DFT results

With SevenNet-l3i5 (machine-learned potential), we obtain for Sr2MnO2Cl2 [I4/mmm] a volume of 19.3 Å³/atom. With r²SCAN, we obtain for Y2InSbO7 [Ama2] a mean electron mass of 0.38 m_e.